Simulation summary

| Formula | Space group | Method | Result |
|---|---|---|---|
| monoclinic BiGaS$_2$ | P2/c, No. 13 | r2SCAN | density of states within about 0.2 eV of the Fermi energy 0.111 states/eV per atom |
| tetragonal Al$_2$PtRu | P4/mmm, No. 123 | HSE06 | density of states within about 0.2 eV of the Fermi energy 0.120 states/eV per atom; isotropic shear modulus μ (Hill approximation) 131.9 GPa; VRH-averaged elastic modulus E 330.9 GPa; elastic constant C$_{11}$ 401.2 GPa; elastic constant C$_{12}$ 142.7 GPa; elastic constant C$_{13}$ 141.3 GPa |